DFT results

ferroelectric LiO3Ta (space group R3c)
functional: PBEsol
effective mass of electrons: 0.98 mₑ

Cd3ZnS2Se2 (space group Pm)
functional: WC
directional harmonic mean hole mass ⟨1/m_h*⟩⁻¹: 0.236 mₑ

WC-type TaC (space group P-6m2)
functional: LDA
electronic DOS in a window of about ±0.4 eV centered on the Fermi energy: 0.754 states/eV per atom

GeSb2Te4, sheet, two layers, turned 180°, Te over a deeper Te
functional: rev-vdW-DF2
unit-cell edge length a: 4.245 Å
average nearest-neighbor distance: 2.984 Å
vertical distance between the top and bottom atoms: 25.21 Å
vertical separation of the two layer centers: 14.10 Å

Au2B4C4InLi (space group P-3m1), SL with (m, n) = (1, 1)
functional: rVV10
density ρ: 7.099 g/cm3
average nearest-neighbor distance: 1.951 Å
unit-cell edge length a: 2.765 Å
unit-cell parameter c: 21.44 Å
average distance from Li to its 12 nearest neighbors: 2.362 Å
average distance from In to its 12 nearest neighbors: 2.941 Å

PbSe, 2D form
functional: LDA
formation enthalpy: -0.17 eV atom⁻¹

TiVCN (space group P4/mmm)
functional: GFN1-xTB (tight binding)
atomic volume: 8.8 Å³/atom

GaIn2Se4, 2D form
functional: LDA
remark: doubtful
work function: 4.48 eV

HfN6Nb2Ti2Zr (space group P3m1), SL with (m, n) = (2, 2)
functional: PBEsol
density ρ: 8.405 g/cm3
average nearest-neighbor distance: 2.167 Å
unit-cell edge length a: 3.089 Å
unit-cell parameter c: 30.37 Å
average distance from Zr to its 6 nearest neighbors: 2.242 Å
average distance from Hf to its 6 nearest neighbors: 2.206 Å

Hf2TaNbC2N2 (space group R3m), 1 + 1 superlattice
functional: PET-OMat-S (machine-learned potential)
atomic volume: 11.6 Å³/atom

MoN2Ta (space group P-6m2)
functional: PET-OMat-S (machine-learned potential)
formation enthalpy: -0.77 eV atom⁻¹

Zn2SeS (space group Cm)
functional: r2SCAN
atomic volume: 21.1 Å³/atom